DFT results

| crystal | space group | system | method | remark | result |
|---|---|---|---|---|---|
| SrMg2O3 | Immm | (010) surface, 4.1 Å film | r²SCAN+D3(BJ)-ATM | - | electron affinity (EA) 1.44 eV |
| nickel tin antimonide NiSnSb | Pmn21, No. 31 | (010)-oriented surface, thickness t = 10.9 Å | DFT-r2SCAN | - | workfunction 4.50 eV |
| Rb2NbF2Br4 | C2/m | (110) surface, 5.9 Å film | DFT-r2SCAN | - | avg. NN distance r_NN 2.458 angstrom; slab thickness d between the centres of the outermost atoms 3.670 angstrom; smallest interatomic separation 1.925 angstrom |
| Ti3Co2Cu3 intermetallic | P-62m, No. 189 | (10-10)-oriented surface, thickness t = 16.8 Å | DFT-PBEsol | - | density of states within about 0.2 eV of the Fermi energy 0.793 states/eV per atom |
| AlNbCN | P3m1 | neutral Al vacancy, 36-atom cell | DFT-HSE06 | - | density of states within about 0.4 eV of the Fermi energy 0.222 states/eV per atom |
| Y2Pt9Ag intermetallic | P4/mmm, No. 123 | neutral Pt monovacancy (VPt) (site 4 of 4), supercell size: 24 atoms, reference: pure elements | MACE-MPA-0 (machine-learned potential) | - | defect formation energy 1.01 eV |
| strontium iron tin oxide Sr3Fe2SnO9 | P-3, No. 147 | neutral Fe monovacancy (VFe), supercell size: 45 atoms, reference: pure elements | DFT-PBEsol | - | defect formation energy 4.99 eV |
| NbVRu2 intermetallic | P4/mmm, No. 123 | - | DFT-r2SCAN | - | computed band-gap energy 0.00 eV |
| ordered Sc2SiTe0.25Se0.75 | R-3m, No. 166 | - | DFT-r2SCAN | - | cell volume per atom 21.3 Å³/atom |
| Ag2Cu3In intermetallic | Cm, No. 8 | (010)-oriented surface, thickness t = 6.1 Å | optB88-vdW | - | density of states within about 0.2 eV of the Fermi energy 0.325 states/eV per atom |
| TiAgIn intermetallic | C2/m, No. 12 | - | DFT-PBEsol | - | magnetization M 0.11 Bohr magnetons per atom |
| SrAgAl6 intermetallic | P4/mmm, No. 123 | neutral Sr monovacancy (VSr), supercell size: 32 atoms, reference: pure elements | vdW-DF2 | doubtful: it includes the strain energy of another functional's geometry | defect formation energy 2.03 eV |
| RuIrCo4 intermetallic | Amm2, No. 38 | (010)-oriented surface, thickness t = 7.8 Å | DFT-PBEsol | - | magnetization M 1.18 Bohr magnetons per atom |
| ZrPd5Ag2 | I4/mmm | (100) surface, 6.0 Å film | DFT-HSE06 | - | workfunction 4.46 eV |
| SrAuIn intermetallic | Pnma, No. 62 | - | HSE12s | - | density of states within about 0.4 eV of the Fermi energy 0.413 states/eV per atom |
| Ti2W2CN | I-4m2, No. 119 | (100)-oriented surface, thickness t = 4.2 Å | vdW-DF | - | workfunction 3.50 eV |
| TiMnFeCo intermetallic | F-43m, No. 216 | (110)-oriented surface, thickness t = 6.1 Å | PBEsol+DMFT | - | computed band-gap energy 0.00 eV |
| Ta2Pt intermetallic | I4/mmm, No. 139 | - | vdW-DF-C09 | - | computed band-gap energy 0.00 eV |
| Sc2ZrPd3 | P4/mmm | (110) surface, 6.8 Å film | DFT-HSE06 | - | computed band-gap energy 0.00 eV |
| nickel germanide NiGe2 | Fm-3m, No. 225 | (311)-oriented surface, thickness t = 8.5 Å | MACE-MPA-0 (machine-learned potential) | - | specific surface energy 0.95 J/m^2 |
| YAuBi2 | P4/mmm | neutral Bi vacancy, 32-atom cell, from the pure elements | MACE-MPA-0 (machine-learned potential) | - | defect formation energy 0.43 eV |
| magnesium nickel fluoride MgNi3F8 | R-3m, No. 166 | isolated sheet, layer count 1 | PBEsol+SOC | - | magnetization M 0.50 Bohr magnetons per atom |
| sodium silver manganese telluride NaAgMnTe2 | P3m1, No. 156 | S dopant on a Te site (STe) (next to 1 Ag and 3 Mn), 1 out of 12 | DFT-PBEsol | not the ground state | computed largest gap near E_F 0.252 eV; computed E_gap (HOMO-LUMO) 0.252 eV |
| Fe3Si4 | C2/m | (010) surface, 5.4 Å film | r²SCAN+rVV10 | - | magnetization M 0.90 Bohr magnetons per atom |
| platinum aluminum silicide PtAl4Si | P4/mmm, No. 123 | Ga dopant on a Si site (GaSi), 1 out of 4 | WC | - | density of states within about 0.4 eV of the Fermi energy 0.291 states/eV per atom |
| magnesium silver chloride MgAgCl3 | P21/m, No. 11 | (010)-oriented surface, thickness t = 13.0 Å | BEEF-vdW | - | electron affinity (EA) 3.74 eV |
| TiWCo4 intermetallic | P-6m2, No. 187 | vanadium dopant on a Ti site, 1 out of 6 | r²SCAN+rVV10 | - | density of states within about 0.4 eV of the Fermi energy 1.110 states/eV per atom; spin polarization near the Fermi level -28.08 %; total spin moment per cell 42.09 Bohr magnetons; largest local magnetic moment (spin contribution) 1.777 Bohr magnetons |
| ordered In0.6Ga0.4N | R3m, No. 160 | - | DFT-r2SCAN | - | ΔE_f -0.23 eV/atom |
| copper aluminum selenide CuAl2Se4 | P-42m, No. 111 | neutral Al monovacancy (VAl), supercell of 28 atoms | DFT-PBEsol | doubtful: the average over energy may be far from the value at the Fermi level itself, and can even change the other way | density of states within about 0.4 eV of the Fermi energy 0.411 states/eV per atom |
| ordered Hg0.5Zn0.5S | Pm, No. 6 | neutral S self-interstitial (S_i), supercell size: 24 atoms, reference: pure elements | DFT-r2SCAN | - | defect formation energy 1.73 eV |
| scheelite-type CaMoO4 | I41/a, No. 88 | Sr dopant on a Ca site (SrCa), 1 out of 4 | DFT-r2SCAN | - | unit-cell parameter a 5.276 angstrom; lattice constant c 11.53 angstrom; average distance from the impurity site to the 8 nearest atoms 2.541 angstrom; ΔV_atom/V_atom 3.214 % |
| ordered Cd0.4Zn0.6Se | R3m, No. 160 | neutral Se monovacancy (VSe) (site 2 of 5), supercell size: 40 atoms, reference: pure elements | DFT-PBEsol | - | defect formation energy 3.56 eV |